Calculated properties

Cs4TlBr5 (space group I4), -0.5% (001) biaxial strain
functional: MACE-MPA-0 (machine-learned potential)
E_strained − E_unstrained: 0.193 meV per atom
average in-plane stress (tensile positive): -0.132 GPa

Sc2SnSe2S2 (space group Cm)
functional: HSE
computed bandgap: 0.9 eV

Mo2H (space group C2/m), using the V2H cell parameters
functional: r²SCAN
mean density of states in a window of roughly ±0.2 eV centred on EF: 0.662 states/eV per atom
mean carrier speed at the Fermi energy: 5.474 10⁵ m/s
direction-averaged Drude plasma frequency: 8.258 eV
bulk resistivity × MFP, directional mean: 4.753 10⁻¹⁶ Ω m²

B3PAsSb (space group Cm), [100] axis strained uniaxially by +1.6%
functional: GGA-PBEsol
lowest optical phonon frequency at Γ (imaginary shown as negative): 146.6 cm-1
isotropic average of the lattice thermal conductivity tensor at room temperature: 141.3 W m-1 K-1
mean κ_lat of the monoisotopic crystal at room temperature: 161.6 W m-1 K-1

RuRh4Al5 (space group P4/mmm)
functional: GGA-PBEsol
lowest optical phonon frequency at Γ (imaginary shown as negative): 80.70 cm-1

gamma-MoC (space group P-6m2), +1% biaxial strain in the (10-10) plane
functional: GGA-PBEsol
lowest optical phonon frequency at Γ (imaginary shown as negative): 519.7 cm-1

Nb2W2CN3 (space group Pm)
functional: GGA-PBEsol
mean density of states in a window of roughly ±0.2 eV centred on EF: 0.253 states/eV per atom
modulus of rigidity (Hill average): 243.0 GPa
isotropic Young's modulus in the Voigt–Reuss–Hill (VRH) scheme: 597.9 GPa
ν (Hill average): 0.230
longitudinal acoustic velocity (polycrystalline average): 7.566 km s⁻¹
transverse sound velocity vt of the polycrystalline aggregate: 4.479 km s⁻¹

YHBr2 (space group P63/mmc)
functional: HSE06+D3(BJ)
average electron effective mass: 0.90 m0

ordered AlP0.8As0.2 (space group Imm2), pressure: 4 GPa
functional: r²SCAN
lattice parameter a: 3.844 angstrom
lattice parameter b: 19.22 angstrom
unit-cell edge length c: 5.434 angstrom
theoretical density: 2.760 g/cm^3
average nearest-neighbor distance ⟨dNN⟩: 2.344 angstrom
distance from aluminum to the closest atom in its first coordination shell: 2.336 angstrom

HfTaNbC3 (space group Imm2)
functional: r²SCAN
lattice parameter a: 3.197 angstrom
lattice parameter b: 4.524 angstrom
unit-cell edge length c: 9.592 angstrom
theoretical density: 11.69 g/cm^3
average nearest-neighbor distance ⟨dNN⟩: 2.248 angstrom
distance from tantalum to the closest atom in its first coordination shell: 2.234 angstrom

Nb4GeC2Sb (space group P-6m2)
functional: PET-OMAD-S (machine-learned potential)
modulus of rigidity (Hill average): 84.89 GPa
isotropic Young's modulus in the Voigt–Reuss–Hill (VRH) scheme: 219.3 GPa
elastic stiffness constant C11: 265.6 GPa
elastic stiffness constant C12: 117.9 GPa
elastic stiffness constant C13: 137.8 GPa
elastic stiffness constant C33: 263.5 GPa

AlB2N3 (space group Cm), [100] axis strained uniaxially by -1%
functional: r2SCAN+rVV10
E_strained − E_unstrained: 0.811 meV per atom
axial stress under uniaxial loading (tensile positive): -2.597 GPa

MgHg4SeTe4 (space group Imm2)
functional: GGA-PBEsol
cell volume per atom: 33 Å³ per atom

HfTiSb (space group P4/nmm)
functional: GGA-PBEsol
mean density of states in a window of roughly ±0.2 eV centred on EF: 0.594 states/eV per atom
modulus of rigidity (Hill average): 36.17 GPa
isotropic Young's modulus in the Voigt–Reuss–Hill (VRH) scheme: 99.41 GPa
elastic stiffness constant C11: 164.1 GPa
elastic stiffness constant C12: 131.1 GPa
elastic stiffness constant C13: 94.12 GPa

Ti2Ta2Mo (space group P-1)
functional: r²SCAN
lattice parameter a: 3.208 angstrom
lattice parameter b: 5.391 angstrom
unit-cell edge length c: 5.406 angstrom
theoretical density: 10.78 g/cm^3
average nearest-neighbor distance ⟨dNN⟩: 2.705 angstrom
Mo–neighbour distance averaged over the 8 closest atoms: 2.708 angstrom

CaCd2ZnO4 (space group Imma)
functional: LDA
remark: doubtful: it includes the strain energy of another functional's geometry
enthalpy of formation: -1.7 eV per atom

Li4BaP2 (space group R-3m), using the Li4BaAs2 cell parameters
functional: RS-DDH
computed bandgap: 1.5 eV

AlB5N6 (space group P3m1), under biaxial strain of +2.25% in the (0001) plane, other dimensions fixed
functional: HSE
computed minimum direct band gap: 6.743 eV

Sn3C5 (space group P-43m)
functional: SCAN
mean density of states in a window of roughly ±0.2 eV centred on EF: 0.170 states/eV per atom

In6N5As (space group P31m)
functional: GGA-PBEsol
cell volume per atom: 17 Å³ per atom

ZrNiSi (space group Pnma)
functional: OFR2
mean density of states in a window of roughly ±0.4 eV centred on EF: 0.472 states/eV per atom

CsK2Br3 (space group P-3m1)
functional: GGA-PBEsol
remark: without LO-TO splitting
highest optical phonon frequency at Γ: 140 cm-1

hafnium tetrachloride (HfCl4) (space group I-42m)
functional: PBEsol0
computed bandgap: 7.1 eV

CaMgSe2 (space group R-3m)
functional: GGA-PBEsol
mh* (harmonic average over directions): 0.383 m0
modulus of rigidity (Hill average): 35.99 GPa
isotropic Young's modulus in the Voigt–Reuss–Hill (VRH) scheme: 89.51 GPa
elastic stiffness constant C11: 103.8 GPa
elastic stiffness constant C12: 34.18 GPa

MoB3 (space group R-3m)
functional: PET-OMat-S (machine-learned potential)
remark: without LO-TO splitting
highest optical phonon frequency at Γ: 972 cm-1

Ta2Pd (space group P4/nmm), +0.75% shear strain between [001] and [100]
functional: HSEsol+SOC
computed bandgap: 0.0 eV

Zr2SiAsTe2 (space group P-4m2), +2.25% (001) biaxial strain
functional: LDA
remark: doubtful: it relaxed to a cell whose proportions differ from the given one's by over 8%
cell volume per atom: 21 Å³ per atom

Na3LaAc2Te6 (space group C2/m)
functional: r2SCAN+D3(BJ)
ε(0): 13

Ir7Cu (space group Fm-3m), using the Pt7Cu cell parameters
functional: GGA-PBEsol
resistivity ρ at 300 K: 20 micro-ohm cm

Na2AuCl (space group Fm-3m)
functional: HSE
computed minimum direct band gap: 2.139 eV

tetragonal diiron boride (space group I4/mcm), pressure: 8 GPa
functional: PBEsol+DMFT
largest long-lived d-shell local moment in the paramagnetic state: 0.954 μ_B
max. d-shell μ_inst: 1.972 μ_B
m*/m_band: 2.258

Li3Hg2In3Te8 (space group P-4)
functional: GGA-PBEsol
Debye characteristic temperature from elastic data: 146.4 K